Computed values

* hexagonal Ru (P63/mmc), free-standing (0001) slab, 2.99 nm thick,, 14 atomic layers, 300 K, current along [1-100]: PBEsol + non-self-consistent spin-orbit coupling on rescaled r2SCAN geometries (remark: not checked against measurements) ballistic conductance divided by width (Gb/W) 56.3 G₀/nm, specific ballistic conductance Gb/A 1.47 ×10¹⁵ S/m², ballistic conductance per area normalized to the bulk value 1.04, conductivity ratio σ/σ_bulk assuming equal, constant relaxation times 0.924
* TaP (I41md), free-standing 2.28 nm thick (001) film, 16 atomic layers, unlike faces with the top one Ta-terminated, 300 K, current along the more conductive in-plane <100> axis: r²SCAN (remark: not checked against measurements; magnetic here, unlike the bulk, perhaps spuriously; functionals differ widely on its moments) ballistic-limit G/W (chemical potential shift Δμ = -0.2 eV) 10.9 G₀/nm, ballistic-limit G/W (chemical potential shift Δμ = -0.1 eV) 9.76 G₀/nm, ballistic-limit G/W (chemical potential shift Δμ = +0.1 eV) 6.22 G₀/nm, ballistic-limit G/W (chemical potential shift Δμ = +0.2 eV) 5.72 G₀/nm
* IrAl (Pm-3m), free-standing 1.06 nm thick (110) film, 5 atomic layers, with 7.9 Cl atoms/nm² adsorbed in an ordered layer on the top face, 300 K, current along [001]: PBEsol + non-self-consistent spin-orbit coupling on rescaled r2SCAN geometries (remark: not checked against measurements; the adsorbed atoms are so close that they probably repel and overlap) ballistic conductance divided by width (Gb/W) 9.00 G₀/nm, specific ballistic conductance Gb/A 0.660 ×10¹⁵ S/m², ballistic conductance per area normalized to the bulk value 2.02, conductivity ratio σ/σ_bulk assuming equal, constant relaxation times 1.86, ballistic conductance ratio G/G_clean (same crystallographic direction) 0.885
* cubic Ni-Al compound NiAl (Pm-3m), free-standing (110) slab, 1.82 nm thick,, 9 atomic layers, with 8.6 H atoms/nm² adsorbed in an ordered layer on the top face, 300 K, current along [1-10]: r²SCAN (remark: not checked against measurements) ballistic-limit G/W (chemical potential shift Δμ = -0.2 eV) 15.6 G₀/nm, ballistic-limit G/W (chemical potential shift Δμ = -0.1 eV) 15.9 G₀/nm, ballistic-limit G/W (chemical potential shift Δμ = +0.1 eV) 17.5 G₀/nm, ballistic-limit G/W (chemical potential shift Δμ = +0.2 eV) 18.0 G₀/nm
* hexagonal Os (P63/mmc), free-standing (0001) slab, 2.38 nm thick,, 11 atomic layers, 300 K, current along [1-100]: PBEsol + non-self-consistent spin-orbit coupling on rescaled r2SCAN geometries (remark: not checked against measurements) ballistic conductance divided by width (Gb/W) 36.3 G₀/nm, specific ballistic conductance Gb/A 1.19 ×10¹⁵ S/m², ballistic conductance per area normalized to the bulk value 1.09, conductivity ratio σ/σ_bulk assuming equal, constant relaxation times 0.975
* Ag (Fm-3m), free-standing 0.41 nm thick (100) film, 2 atomic layers, 300 K, current along [001]: PBEsol on rescaled r2SCAN geometries (remark: not checked against measurements) ballistic conductance divided by width (Gb/W) 5.40 G₀/nm, specific ballistic conductance Gb/A 1.03 ×10¹⁵ S/m², ballistic conductance per area normalized to the bulk value 1.19, conductivity ratio σ/σ_bulk assuming equal, constant relaxation times 1.10
* MoP (P-6m2), free-standing 3.98 nm thick (0001) film, 25 atomic layers, both faces Mo-terminated, 300 K, current along [1-100]: r²SCAN (remark: not checked against measurements) ballistic-limit G/W (chemical potential shift Δμ = -0.2 eV) 29.2 G₀/nm, ballistic-limit G/W (chemical potential shift Δμ = -0.1 eV) 29.9 G₀/nm, ballistic-limit G/W (chemical potential shift Δμ = +0.1 eV) 28.0 G₀/nm, ballistic-limit G/W (chemical potential shift Δμ = +0.2 eV) 27.6 G₀/nm
* Ta (Im-3m), free-standing 1.15 nm thick (111) film, 12 atomic layers, 300 K, current along [1-21]: PBEsol on rescaled r2SCAN geometries (remark: not checked against measurements; functionals differ widely on its moments) ballistic-limit G/W (chemical potential shift Δμ = -0.2 eV) 10.9 G₀/nm, ballistic-limit G/W (chemical potential shift Δμ = -0.1 eV) 9.16 G₀/nm, ballistic-limit G/W (chemical potential shift Δμ = +0.1 eV) 7.03 G₀/nm, ballistic-limit G/W (chemical potential shift Δμ = +0.2 eV) 7.23 G₀/nm